r2SCAN+rVV10 predicts that the cubic TiN(100)/cubic CsHgF3(100) interface has a minimum atom–atom distance between film and substrate of 1.77 angstrom and an interfacial dipole of -2.72 eV.